First-principles data

| Formula | System | Functional | Remark | Result |
|---|---|---|---|---|
| Q³ α-cristobalite SiO₂(101) surface (4.9 SiOH nm⁻²) | band of the Si-O stretch of OH bonded to Si (mixed with the motion of the slab's own bonds; the higher in wavenumber of 2 such; 2 modes per cell) at the reacting site after the step O-SiMe3* + SiH2Cl2 → O-SiH2Cl* + SiMe3Cl (earlier: SiMe3(NMe2) binds at O-H and loses NMe2 as HNMe2), 1.6 nm² supercell | PBEsol | the product may have lower forms | average interatomic distance in the bonds that stretch 1.634 Å |
| a-InGaZnO₄ terminated by OH at an areal density of 6.9 nm⁻² | band of the O-H stretch of hydrogen-bonded OH bonded to Ga and In (one mode per cell) at the reacting site after the step O-H* + O-SiH2(NEt2)* → (O)2SiH2* + HNEt2 (earlier: SiH2(NEt2)2 binds at O-H and loses NEt2 as HNEt2), 1.2 nm² supercell | r2SCAN+rVV10 | one small patch, and a learned potential made the glass; the product may have lower forms | average interatomic distance in the bonds that stretch 0.985 Å; axial component of the bond's Cartesian interatomic force constant 38.9 eV/Å²; length of the H···O hydrogen bond 1.78 Å |